Simulation summary

[PBE+D3(BJ)] LuTlAsCl (R3m): elastic constant C13 = 10.46 GPa, elastic constant C33 = 26.36 GPa, elastic constant C44 = 6.97 GPa, Poisson's ratio (Hill average) = 0.260
[DFT (PBEsol)] MoPb₂(0001) slab (P6₄22), 10.1-Å-thick slab: work function = 3.73 eV
[DFT (r2SCAN)] Fe2P-type Pt₂Ge: density of states within about 0.2 eV of the Fermi level = 0.227 states/eV per atom
[DFT (PBEsol)] InGaZnO₄ (R3m), neutral V_In, relative to the pure elements, supercell of 28 atoms: formation energy = 8.67 eV
[DFT (PBEsol)] MgSnS₂ (P4/mmm) (remark: doubtful: it includes the strain energy of another functional's geometry): formation energy = -0.87 eV per atom
[DFT (PBE)] La₂SSe₂ (P6̄m2), neutral V_La (3-fold site), relative to the pure elements, supercell of 35 atoms: formation energy = 5.45 eV
[DFT (PBEsol)] GeSb₂Te₄(101̄1) slab (R3̄m), 7.3-Å-thick slab: work function = 4.57 eV
[PBE+D3(BJ)] Sb₂STe₂ (R3m), 2D slab, 1 ML: cleavage energy = 0.49 J/m²
[rSCAN] Si6GeC3Sn2 (Cm) (remark: doubtful: it includes the strain energy of another functional's geometry): energy of mixing from Si3Ge2Sn and Si3C2Sn in the Cm structure = -85.84 meV/atom
[DFT (PBE)] VNiSi (F4̄3m): largest spin moment on one atom = 0.808 μB
[MACE-MPA-0 (machine-learned potential)] Ga₃Se₂S, 2D slab: highest zone-centre vibration of the computed cell = 296.5 cm⁻¹
[DFT (PBEsol)] Al₃P₂As (Imm2): lattice constant a = 3.916 Å, lattice constant b = 11.74 Å, lattice constant c = 5.535 Å, density = 2.841 g/cm³, mean distance to the nearest neighbour = 2.381 Å, shortest distance between two atoms = 2.369 Å